Simulation summary

Calculations on Hg4MnSe2Te3 [Imm2] with PBEsol (remark: not the ground state) yield a calculated E$_g$ of 0.00 eV. Calculations on Zn$_7$S$_6$Te [Imm2] with r²SCAN yield a calculated E$_g$ of 1.48 eV. Calculations on Lu$_2$Y$_2$GaN$_5$ [R$\bar{3}$m] with OFR2 yield a calculated E$_g$ of 0.46 eV. With PBEsol, we obtain for HfNb$_2$MoO$_6$ [R3] a calculated E$_g$ of 0.00 eV. Calculations on MgAg$_2$SiTe$_4$ [I$\bar{4}$2m] with LDA yield a calculated E$_g$ of 0.42 eV. With r²SCAN, we obtain for In3NAs2 [P3m1] (+1% biaxial strain in the (10-10) plane) a calculated E$_g$ of 0.00 eV. With LDA (VWN), we obtain for CaLaSi$_2$ [Pmc2$_1$] a calculated E$_g$ of 0.00 eV. With HSE06, we obtain for Ta$_6$CN$_5$ [Amm2] a calculated E$_g$ of 0.00 eV.